Simulation summary

## tetragonal Pb2HfRuO6 in P4/mmm
DFT-HSE06 results
maximum spin magnetic moment on a single atom: 1.175 μB

## orthorhombic HfV3S4O4 in Cmmm, lattice fixed to that of HfW3S4O4
DFT-PBE results
remark: doubtful
maximum spin magnetic moment on a single atom: 1.188 μB

## tetragonal Ba2MnFeO6 in P4/mmm, uniaxial strain ε = -1.6% along [100]
DFT-PBEsol results
remark: doubtful: differences from other cells or methods may come from unequal k-meshes, smearings or other settings
maximum spin magnetic moment on a single atom: 2.797 μB

## tetragonal Gd2SnSi2 in P4/mbm
PBE+U results
maximum spin magnetic moment on a single atom: 6.960 μB

## rhombohedral MgMnO2 in R-3m
DFT (LDA) results
remark: not the ground state
maximum spin magnetic moment on a single atom: 4.461 μB

## cubic Mg2Ni4Ag6B in Fd-3m
DFT-PBE results
maximum spin magnetic moment on a single atom: 0.000 μB

## B-phase vanadium(IV) oxide, biaxially strained by +1% in the (100) plane
DFT-HSE06 results
maximum spin magnetic moment on a single atom: 0.826 μB

## rhombohedral Fe5Ni in R-3m, under biaxial strain of +1.6% in the (11-20) plane, other dimensions fixed
DFT-PBE results
maximum spin magnetic moment on a single atom: 2.840 μB
strain-induced change in total energy: 5.759 meV per atom
average in-plane stress (tensile positive): 4.257 GPa

## ScFeCl6, freestanding sheet
rSCAN results
maximum spin magnetic moment on a single atom: 3.953 μB

## trigonal K2V2B2O7 in P-31c
PBE+U results
maximum spin magnetic moment on a single atom: 1.860 μB

## rhombohedral AgFeHf2O6 in R3
r²SCAN+rVV10 results
maximum spin magnetic moment on a single atom: 3.949 μB

## rhombohedral CaB2CrO6 in R-3
PBE+U results
maximum spin magnetic moment on a single atom: 2.170 μB